With r²SCAN, we obtain for a Ga atom (bonded to 4 O and 1 H; to 4 O without the defect; 1.78 Å from the defect) at interstitial H (charge -1; as H on metal; nearest metals Zn at 1.7 Å, Ga at 1.8 Å, Ga at 3.0 Å, Zn at 3.3 Å and Ga at 3.3 Å) in a-InGaZnO$_4$ (cooling rate 3 K/ps) (remark: not checked against measurements; a learned potential made the glass; usually not the lowest form at this charge; includes a lasting rearrangement of the glass; without the cell's charged background, about 0.2 eV higher per unit of positive charge; with the core hole its sign may differ) an initial-state chemical shift of the Ga 1s binding energy from its mean in the defect-free film of -0.28 eV and an initial-state gallium 1s core-electron binding energy minus that of the same atom without the defect of -0.25 eV.
Calculations on a Ga atom (neighbours O at 1.87, 1.90 and 2.00 Å; H at 1.58 Å; nearest metal In at 3.05 Å; 1.58 Å from the defect) at an O vacancy holding one H (charge +1; as H on metal; the missing O was bonded to 1 In and 2 Ga; nearest metals Ga at 1.8 Å, In at 2.3 Å, Ga at 2.7 Å, In at 3.6 Å and In at 3.6 Å) in amorphous In-Ga-Zn oxide (In:Ga:Zn = 4:1:1) with r²SCAN (remark: not checked against measurements; a learned potential made the glass; without the cell's charged background, about 0.2 eV higher per unit of positive charge; with the core hole its sign may differ) yield an initial-state chemical shift of the Ga 1s binding energy from its mean in the defect-free film of 0.16 eV and an initial-state gallium 1s core-electron binding energy minus that of the same atom without the defect of 0.04 eV.
With r²SCAN, we obtain for a Ga atom (neighbours O at 1.89, 1.92, 2.01 and 2.07 Å; H at 1.57 Å; nearest metal Ga at 2.92 Å; 1.57 Å from the defect) at an O vacancy holding one H (charge -1; as H on metal; the missing O was bonded to 3 Ga; nearest metals Ga at 1.7 Å, Ga at 1.9 Å, Ga at 2.2 Å, Ga at 2.7 Å and Ga at 3.2 Å) in amorphous Ga2O3 (remark: not checked against measurements; a learned potential made the glass; metals trap two of the electrons, and in HSE06 such forms are almost never as stable as charge +1; without the cell's charged background, about 0.2 eV higher per unit of positive charge; with the core hole its sign may differ) an initial-state chemical shift of the Ga 1s binding energy from its mean in the defect-free film of 0.22 eV and an initial-state gallium 1s core-electron binding energy minus that of the same atom without the defect of 0.23 eV.
Calculations on a Ga atom (bonded to 5 O; 3.82 Å from the defect) at interstitial H (charge -1; as a hydroxyl; nearest metals Zn at 2.3 Å, Ga at 2.4 Å, Ga at 2.4 Å, In at 2.8 Å and In at 2.9 Å) in a-In–Ga–Zn–O with cation ratio In:Ga:Zn = 2:2:1 with r²SCAN (remark: not checked against measurements; a learned potential made the glass; it may ionize in a larger cell; metals trap two of the electrons, and in HSE06 such forms are almost never as stable as charge +1; without the cell's charged background, about 0.2 eV higher per unit of positive charge; with the core hole its sign may differ) yield an initial-state chemical shift of the Ga 1s binding energy from its mean in the defect-free film of -0.04 eV and an initial-state gallium 1s core-electron binding energy minus that of the same atom without the defect of -0.05 eV.
Calculations on a Ga atom (with a share of the trapped electrons; neighbours O at 1.91, 1.91 and 1.92 Å; nearest metal Ga at 2.48 Å; 2.0 Å from the defect) at an O vacancy holding one H (charge -1; as H on metal; the missing O was bonded to 3 Ga; nearest metals Ga at 1.3 Å, Ga at 2.0 Å, Ga at 2.4 Å, Ga at 3.0 Å and Ga at 3.5 Å) in a-GaZnO (Ga:Zn = 5:1) with r²SCAN (remark: not checked against measurements; a learned potential made the glass; metals trap two of the electrons, and in HSE06 such forms are almost never as stable as charge +1; without the cell's charged background, about 0.2 eV higher per unit of positive charge; with the core hole its sign may differ) yield an initial-state chemical shift of the Ga 1s binding energy from its mean in the defect-free film of -0.22 eV and an initial-state gallium 1s core-electron binding energy minus that of the same atom without the defect of -0.40 eV.
Calculations on a Ga atom (bonded to 4 O; 3.69 Å from the defect) at an O vacancy holding one H (charge -1; as H on metal; the missing O was bonded to 1 In, 1 Ga and 2 Zn; nearest metals Ga at 1.5 Å, In at 1.9 Å, Zn at 2.2 Å, In at 3.0 Å and In at 3.6 Å) in amorphous In-Ga-Zn oxide (In:Ga:Zn = 2:1:2) with r²SCAN (remark: not checked against measurements; a learned potential made the glass; metals trap two of the electrons, and in HSE06 such forms are almost never as stable as charge +1; without the cell's charged background, about 0.2 eV higher per unit of positive charge; with the core hole its sign may differ) yield an initial-state chemical shift of the Ga 1s binding energy from its mean in the defect-free film of -0.24 eV and an initial-state gallium 1s core-electron binding energy minus that of the same atom without the defect of -0.07 eV.
Calculations on a Ga atom (bonded to 5 O; 3.82 Å from the defect) at an O vacancy holding one H (charge -1; as H on metal; the missing O was bonded to 1 Ga and 2 Zn; nearest metals Zn at 1.6 Å, Zn at 1.7 Å, Zn at 2.1 Å, Zn at 2.2 Å and Zn at 3.3 Å) in amorphous In-Ga-Zn oxide (In:Ga:Zn = 1:1:4) with r²SCAN (remark: not checked against measurements; a learned potential made the glass; it may ionize in a larger cell; metals trap two of the electrons, and in HSE06 such forms are almost never as stable as charge +1; includes a lasting rearrangement of the glass; without the cell's charged background, about 0.2 eV higher per unit of positive charge; with the core hole its sign may differ) yield an initial-state chemical shift of the Ga 1s binding energy from its mean in the defect-free film of -0.14 eV and an initial-state gallium 1s core-electron binding energy minus that of the same atom without the defect of 0.19 eV.
With r²SCAN, we obtain for a Ga atom (bonded to 4 O; 3.64 Å from the defect) at an O vacancy (charge 0; the missing O was bonded to 2 Ga and 2 Zn; nearest metals Ga at 1.4 Å, Ga at 1.6 Å, Zn at 2.1 Å, Zn at 2.6 Å and Ga at 3.4 Å) in a-GaZnO (Ga:Zn = 2:1) (remark: not checked against measurements; a learned potential made the glass; with the core hole its sign may differ) an initial-state chemical shift of the Ga 1s binding energy from its mean in the defect-free film of 0.07 eV and an initial-state gallium 1s core-electron binding energy minus that of the same atom without the defect of -0.07 eV.
Calculations on a Ga atom (neighbours O at 1.82, 1.84 and 1.88 Å; H at 1.64 Å; nearest metal Zn at 2.97 Å; 1.64 Å from the defect) at an O vacancy holding one H (charge +1; as H on metal; the missing O was bonded to 1 Ga and 2 Zn; nearest metals Ga at 1.9 Å, Zn at 2.0 Å, Zn at 2.6 Å, Zn at 2.8 Å and Zn at 2.9 Å) in a-GaZnO (Ga:Zn = 1:5) with r²SCAN (remark: not checked against measurements; a learned potential made the glass; includes a lasting rearrangement of the glass; without the cell's charged background, about 0.2 eV higher per unit of positive charge; with the core hole its sign may differ) yield an initial-state chemical shift of the Ga 1s binding energy from its mean in the defect-free film of 0.41 eV and an initial-state gallium 1s core-electron binding energy minus that of the same atom without the defect of 0.62 eV.
With r²SCAN, we obtain for a Ga atom (bonded to 4 O; to 6 O without the defect; 3.73 Å from the defect) at an O vacancy (charge +2; the missing O was bonded to 4 In; nearest metals In at 2.1 Å, In at 2.2 Å, In at 2.6 Å, In at 2.9 Å and In at 3.5 Å) in a-In–Ga–Zn–O with cation ratio In:Ga:Zn = 2:1:1 (remark: not checked against measurements; a learned potential made the glass; without the cell's charged background, about 0.2 eV higher per unit of positive charge; with the core hole its sign may differ) an initial-state chemical shift of the Ga 1s binding energy from its mean in the defect-free film of -0.01 eV and an initial-state gallium 1s core-electron binding energy minus that of the same atom without the defect of 0.12 eV.
With r²SCAN, we obtain for a Ga atom (neighbours O at 1.87, 1.91, 2.00 and 2.09 Å; H at 1.59 Å; nearest metal Ga at 3.01 Å; 1.59 Å from the defect) at an O vacancy holding two H (charge 0; as two H on metals; the missing O was bonded to 1 In and 3 Ga; nearest metals Ga at 2.1 Å, Ga at 2.1 Å, In at 2.3 Å, Ga at 2.8 Å and In at 3.5 Å) in a-InGaO (In:Ga = 1:5) (remark: not checked against measurements; a learned potential made the glass; with the core hole its sign may differ) an initial-state chemical shift of the Ga 1s binding energy from its mean in the defect-free film of -0.30 eV and an initial-state gallium 1s core-electron binding energy minus that of the same atom without the defect of -0.45 eV.
Calculations on a Ga atom (bonded to 4 O; 3.96 Å from the defect) at an O vacancy (charge 0; the missing O was bonded to 3 Ga; nearest metals Ga at 1.6 Å, Ga at 1.7 Å, Ga at 2.4 Å, Ga at 2.8 Å and Ga at 3.2 Å) in a-In–Ga–Zn–O with cation ratio In:Ga:Zn = 1:4:1 with r²SCAN (remark: not checked against measurements; a learned potential made the glass; with the core hole its sign may differ) yield an initial-state chemical shift of the Ga 1s binding energy from its mean in the defect-free film of 0.06 eV and an initial-state gallium 1s core-electron binding energy minus that of the same atom without the defect of -0.15 eV.
With r²SCAN, we obtain for a Ga atom (bonded to 4 O; 3.60 Å from the defect) at an O vacancy (charge +2; the missing O was bonded to 3 In; nearest metals In at 2.3 Å, In at 2.5 Å, In at 3.0 Å, In at 3.2 Å and In at 3.5 Å) in a-In–Ga–Zn–O with cation ratio In:Ga:Zn = 10:1:1 (remark: not checked against measurements; a learned potential made the glass; without the cell's charged background, about 0.2 eV higher per unit of positive charge; with the core hole its sign may differ) an initial-state chemical shift of the Ga 1s binding energy from its mean in the defect-free film of -0.08 eV and an initial-state gallium 1s core-electron binding energy minus that of the same atom without the defect of 0.11 eV.
With r²SCAN, we obtain for a Ga atom (bonded to 4 O; 3.70 Å from the defect) at an O vacancy (charge 0; the missing O was bonded to 1 In, 1 Ga and 2 Zn; nearest metals Ga at 1.5 Å, Zn at 1.5 Å, Zn at 2.3 Å, In at 2.7 Å and Ga at 3.4 Å) in a-In–Ga–Zn–O with cation ratio In:Ga:Zn = 1:3:2 (remark: not checked against measurements; a learned potential made the glass; with the core hole its sign may differ) an initial-state chemical shift of the Ga 1s binding energy from its mean in the defect-free film of 0.28 eV and an initial-state gallium 1s core-electron binding energy minus that of the same atom without the defect of -0.07 eV.
With r²SCAN, we obtain for a Ga atom (bonded to 4 O and 1 H; to 4 O without the defect; 1.85 Å from the defect) at interstitial H (charge -1; as H on metal; nearest metals In at 1.8 Å, Ga at 1.9 Å, In at 2.8 Å, In at 3.0 Å and In at 3.2 Å) in a-In–Ga–Zn–O with cation ratio In:Ga:Zn = 3:1:1 (remark: not checked against measurements; a learned potential made the glass; usually not the lowest form at this charge; without the cell's charged background, about 0.2 eV higher per unit of positive charge; with the core hole its sign may differ) an initial-state chemical shift of the Ga 1s binding energy from its mean in the defect-free film of -0.12 eV and an initial-state gallium 1s core-electron binding energy minus that of the same atom without the defect of 0.01 eV.
With r²SCAN, we obtain for a Ga atom (bonded to 5 O; 3.56 Å from the defect) at an O vacancy holding one H (charge +1; as H on metal; the missing O was bonded to 1 In, 1 Ga and 1 Zn; nearest metals Ga at 1.9 Å, Zn at 2.3 Å, In at 2.6 Å, Zn at 3.0 Å and In at 3.5 Å) in amorphous In-Ga-Zn oxide (In:Ga:Zn = 4:2:3) (remark: not checked against measurements; a learned potential made the glass; without the cell's charged background, about 0.2 eV higher per unit of positive charge; with the core hole its sign may differ) an initial-state chemical shift of the Ga 1s binding energy from its mean in the defect-free film of 0.35 eV and an initial-state gallium 1s core-electron binding energy minus that of the same atom without the defect of 0.08 eV.
Calculations on a Ga atom (bonded to 4 O; to 5 O without the defect; 3.30 Å from the defect) at interstitial H (charge -1; as a hydroxyl; nearest metals Ga at 2.5 Å, In at 2.7 Å, Ga at 2.8 Å, In at 3.1 Å and Ga at 3.3 Å) in a-InGaO (In:Ga = 1:1) with r²SCAN (remark: not checked against measurements; a learned potential made the glass; it may ionize in a larger cell; metals trap two of the electrons, and in HSE06 such forms are almost never as stable as charge +1; includes a lasting rearrangement of the glass; without the cell's charged background, about 0.2 eV higher per unit of positive charge; with the core hole its sign may differ) yield an initial-state chemical shift of the Ga 1s binding energy from its mean in the defect-free film of -0.04 eV and an initial-state gallium 1s core-electron binding energy minus that of the same atom without the defect of 0.23 eV.
Calculations on a Ga atom (bonded to 5 O; 2.40 Å from the defect) at an O vacancy holding two H (charge +2; as one H on metal and a hydroxyl; the missing O was bonded to 1 In and 2 Ga; nearest metals Ga at 2.0 Å, In at 2.0 Å, Ga at 2.5 Å, Zn at 3.5 Å and Ga at 3.5 Å) in a-In–Ga–Zn–O with cation ratio In:Ga:Zn = 2:3:1 with r²SCAN (remark: not checked against measurements; a learned potential made the glass; without the cell's charged background, about 0.2 eV higher per unit of positive charge; with the core hole its sign may differ) yield an initial-state chemical shift of the Ga 1s binding energy from its mean in the defect-free film of 0.14 eV and an initial-state gallium 1s core-electron binding energy minus that of the same atom without the defect of 0.20 eV.
Calculations on a Ga atom (with a share of the trapped electrons; neighbours O at 1.84, 1.86 and 1.90 Å; nearest metal Zn at 2.55 Å; 1.73 Å from the defect) at an O vacancy (charge 0; the missing O was bonded to 1 In, 1 Ga and 2 Zn; nearest metals Ga at 1.7 Å, Zn at 1.7 Å, In at 1.8 Å, Zn at 2.3 Å and In at 3.4 Å) in a-In–Ga–Zn–O with cation ratio In:Ga:Zn = 1:1:2 with r²SCAN (remark: not checked against measurements; a learned potential made the glass; with the core hole its sign may differ) yield an initial-state chemical shift of the Ga 1s binding energy from its mean in the defect-free film of 0.05 eV and an initial-state gallium 1s core-electron binding energy minus that of the same atom without the defect of 0.25 eV.
Calculations on a Ga atom (bonded to 4 O; 2.36 Å from the defect) at interstitial H (charge -1; as a hydroxyl; nearest metals Ga at 2.4 Å, Ga at 2.5 Å, In at 2.6 Å, Zn at 3.0 Å and In at 3.1 Å) in a-In–Ga–Zn–O with cation ratio In:Ga:Zn = 5:1:3 with r²SCAN (remark: not checked against measurements; a learned potential made the glass; it may ionize in a larger cell; metals trap two of the electrons, and in HSE06 such forms are almost never as stable as charge +1; includes a lasting rearrangement of the glass; without the cell's charged background, about 0.2 eV higher per unit of positive charge; with the core hole its sign may differ) yield an initial-state chemical shift of the Ga 1s binding energy from its mean in the defect-free film of 0.28 eV and an initial-state gallium 1s core-electron binding energy minus that of the same atom without the defect of 0.56 eV.